Within r²SCAN-L, SrLaNiO4 (space group Cmcm) is found to have a density of states within about 0.4 eV of the Fermi level of 0.171 states/eV per atom.